DFT results

When Ni<sub>2</sub>CuPb (I4/mmm, tetragonal) is calculated with GGA-PBEsol, the lowest zone-centre optic mode frequency (negative when imaginary) is 118.2 cm⁻¹.
We ran SevenNet-l3i5 (machine-learned potential) on CdI2-type PdTe<sub>2</sub> (+1% [11-20] uniaxial strain) and found that its lowest zone-centre optic mode frequency (negative when imaginary) is 70.85 cm⁻¹.
We ran PET-OMAD-S (machine-learned potential) on Pb6S5 (C2/m) and found that its lowest zone-centre optic mode frequency (negative when imaginary) is 31.81 cm⁻¹.
When Zn<sub>2</sub>SCl<sub>2</sub> (P-3m1, trigonal) is calculated with optB88-vdW, the lowest zone-centre optic mode frequency (negative when imaginary) is 45.08 cm⁻¹.
We ran r²SCAN on PbSnS<sub>2</sub> (R-3m, rhombohedral) (+1% biaxial strain parallel to (0001)) and found that its lowest zone-centre optic mode frequency (negative when imaginary) is -66.16 cm⁻¹.
We ran PET-MAD-S 1.6 (machine-learned potential) on TaMoPt<sub>4</sub> (Pmmm, orthorhombic) and found that its lowest zone-centre optic mode frequency (negative when imaginary) is 75.98 cm⁻¹.
We ran GGA-PBEsol on ZrNbTa<sub>2</sub>Ge<sub>2</sub> (P4mm, tetragonal) and found that its lowest zone-centre optic mode frequency (negative when imaginary) is 95.35 cm⁻¹.
When Sb<sub>2</sub>AlNAs<sub>2</sub> (P3m1, trigonal) is calculated with HSE, the lowest zone-centre optic mode frequency (negative when imaginary) is 17.24 cm⁻¹.
When TiZr3Mo2C3 (P3m1) is calculated with GGA-PBEsol, the lowest zone-centre optic mode frequency (negative when imaginary) is -42.86 cm⁻¹.
When Ag<sub>2</sub>BiGaSe<sub>4</sub> (I-4, tetragonal) (lattice parameters set to Ag<sub>2</sub>InGaSe<sub>4</sub> values) is calculated with PET-MAD-S 1.6 (machine-learned potential), the lowest zone-centre optic mode frequency (negative when imaginary) is -40.94 cm⁻¹.
When YZrF6 (Fm-3m) (+1.5% uniaxial strain along [110], other dimensions held) is calculated with PET-OMAD-S (machine-learned potential), the lowest zone-centre optic mode frequency (negative when imaginary) is 50.15 cm⁻¹.
When ordered Zr<sub>3</sub>ZnAl<sub>0.5</sub>In<sub>1.5</sub> (I4mm, tetragonal) is calculated with r²SCAN, the lowest zone-centre optic mode frequency (negative when imaginary) is 77.89 cm⁻¹.
We ran MACE-MPA-0 (machine-learned potential) on AgPt2Si (C2/m) and found that its lowest zone-centre optic mode frequency (negative when imaginary) is 51.27 cm⁻¹.
We ran r²SCAN on Li<sub>2</sub>TlGaTe<sub>4</sub> (I-4, tetragonal) (+1% [001] uniaxial strain) and found that its lowest zone-centre optic mode frequency (negative when imaginary) is 40.99 cm⁻¹, its mean electronic dielectric constant ε<sub>∞</sub> is 7.788 and its n<sub>avg</sub> (long-wavelength limit, mean over directions) is 2.791.
We ran LDA on NbPd (P4/mmm, tetragonal) and found that its lowest zone-centre optic mode frequency (negative when imaginary) is 148.4 cm⁻¹.
When OBr<sub>2</sub> (I4<sub>1</sub>/amd, tetragonal) is calculated with rVV10, the lowest zone-centre optic mode frequency (negative when imaginary) is 44.74 cm⁻¹.
We ran HSEsol on CuAgIn<sub>4</sub> (P4/mmm, tetragonal) and found that its lowest zone-centre optic mode frequency (negative when imaginary) is 71.13 cm⁻¹.
We ran HSE on InGa3As4 (I-42m) (at 3 GPa) and found that its lowest zone-centre optic mode frequency (negative when imaginary) is 68.32 cm⁻¹.
When NaH<sub>4</sub>WNS<sub>4</sub> (I-4, tetragonal) is calculated with HSE06+D3, the lowest zone-centre optic mode frequency (negative when imaginary) is -80.45 cm⁻¹.
We ran GGA-PBEsol on ordered CdSe<sub>0.2</sub>Te<sub>0.8</sub> (R3m, rhombohedral) and found that its lowest zone-centre optic mode frequency (negative when imaginary) is 20.92 cm⁻¹, its κ<sub>l</sub>,avg (300 K) is 4.399 W/(m K), its lattice thermal conductivity perpendicular to the c axis at 300 K is 4.445 W/(m K) and its isotropic average of the lattice thermal conductivity tensor at 300 K in the absence of isotopic disorder is 4.464 W/(m K).
When α-O (C2/m, monoclinic) (at 4.5 gigapascals) is calculated with rVV10, the lowest zone-centre optic mode frequency (negative when imaginary) is 51.81 cm⁻¹.
When Li<sub>2</sub>AlCoO<sub>4</sub> (P2/m, monoclinic) is calculated with HSE, the lowest zone-centre optic mode frequency (negative when imaginary) is 235.5 cm⁻¹.
We ran r²SCAN on AuSbO<sub>4</sub> (C2/c, monoclinic) and found that its lowest zone-centre optic mode frequency (negative when imaginary) is 91.57 cm⁻¹.
When Sr<sub>2</sub>Au (Pnnm, orthorhombic) is calculated with HSE, the lowest zone-centre optic mode frequency (negative when imaginary) is 34.20 cm⁻¹.